DFT results

- As3AuO6 [C2/m], at 2 GPa: PBEsol strong-absorption onset (α = 10 μm⁻¹) 2.812 eV, reflectance at 589 nm 20.82 %, n at 589 nm 2.655, k (589 nm) 0.232, n at 193 nm 2.060, k (193 nm) 1.023
- NaCd2InS4 [Amm2]: PBEsol strong-absorption onset (α = 10 μm⁻¹) 2.483 eV, reflectance at 589 nm 20.85 %, n at 589 nm 2.647, k (589 nm) 0.279, n at 193 nm 2.223, k (193 nm) 1.585
- BaSrLaTaO6 [Cm]: HSE06 strong-absorption onset (α = 10 μm⁻¹) 5.940 eV, reflectance at 589 nm 10.88 %, n at 589 nm 1.985, k (589 nm) 0.000, n at 193 nm 2.852, k (193 nm) 0.496
- Sr2SH2 [P-3m1]: sX-LDA strong-absorption onset (α = 10 μm⁻¹) 3.704 eV, reflectance at 589 nm 12.22 %, n at 589 nm 2.075, k (589 nm) 0.000, n at 193 nm 2.240, k (193 nm) 1.169
- alpha-stannous selenide [Pnma], +1.2% [100]/[010] shear strain: rev-vdW-DF2 strong-absorption onset (α = 10 μm⁻¹) 1.268 eV, reflectance at 589 nm 53.05 %, n at 589 nm 4.929, k (589 nm) 2.615, n at 193 nm 0.914, k (193 nm) 1.841 [experimental value: unstrained SnSe (Pnma): refractive index 3.8 (at 589 nm)]
- MgTl2SiTeSe3 [Cm]: AK13 strong-absorption onset (α = 10 μm⁻¹) 3.008 eV, reflectance at 589 nm 23.90 %, n at 589 nm 2.911, k (589 nm) 0.072, n at 193 nm 1.937, k (193 nm) 2.067
- K4NaLiB2P4 [Cm], at 3 GPa: HSE06 strong-absorption onset (α = 10 μm⁻¹) 3.000 eV, reflectance at 589 nm 18.38 %, n at 589 nm 2.501, k (589 nm) 0.000, n at 193 nm 1.906, k (193 nm) 1.220
- AuAl3In2Se8 (gold aluminum indium selenide) [P-4]: mBJ strong-absorption onset (α = 10 μm⁻¹) 3.058 eV, reflectance at 589 nm 21.02 %, n at 589 nm 2.682, k (589 nm) 0.160, n at 193 nm 2.543, k (193 nm) 1.737
- chalcopyrite-type CuPN2, +2.4% isotropic strain within the (001) plane: HSEsol strong-absorption onset (α = 10 μm⁻¹) 4.662 eV, reflectance at 589 nm 15.75 %, n at 589 nm 2.316, k (589 nm) 0.000, n at 193 nm 2.560, k (193 nm) 0.921
- Ca3MgZn2N2P2 [Pm]: HSE06 strong-absorption onset (α = 10 μm⁻¹) 2.817 eV, reflectance at 589 nm 26.58 %, n at 589 nm 3.127, k (589 nm) 0.059, n at 193 nm 1.735, k (193 nm) 1.880
- delafossite AgAlO2 [R-3m], +1.5% uniaxial strain along [11-20]: r2SCAN strong-absorption onset (α = 10 μm⁻¹) 3.390 eV, reflectance at 589 nm 17.57 %, n at 589 nm 2.443, k (589 nm) 0.000, n at 193 nm 0.922, k (193 nm) 1.122
- Ba5Sb2OSe [P4/mmm]: LDA strong-absorption onset (α = 10 μm⁻¹) 1.405 eV, reflectance at 589 nm 30.52 %, n at 589 nm 2.876, k (589 nm) 1.238, n at 193 nm 0.993, k (193 nm) 1.614
- Al5InP2As4 [P3m1]: HSE06 strong-absorption onset (α = 10 μm⁻¹) 3.307 eV, reflectance at 589 nm 26.79 %, n at 589 nm 3.146, k (589 nm) 0.012, n at 193 nm 1.814, k (193 nm) 2.990
- CaSn2S3 (calcium tin sulfide) [P-3m1], under 4.5 GPa: LDA strong-absorption onset (α = 10 μm⁻¹) 1.744 eV, reflectance at 589 nm 42.45 %, n at 589 nm 4.573, k (589 nm) 0.853, n at 193 nm 1.054, k (193 nm) 1.959
- PbZrSe3 (lead zirconium selenide) [Pm-3m]: SCAN+rVV10 strong-absorption onset (α = 10 μm⁻¹) 1.248 eV, reflectance at 589 nm 49.40 %, n at 589 nm 3.502, k (589 nm) 2.723, n at 193 nm 1.177, k (193 nm) 1.433
- MgCdZnSe3 (magnesium cadmium zinc selenide) [P6_3mc], under 1.5 GPa: HSE06 strong-absorption onset (α = 10 μm⁻¹) 3.793 eV, reflectance at 589 nm 17.31 %, n at 589 nm 2.425, k (589 nm) 0.003, n at 193 nm 2.377, k (193 nm) 1.458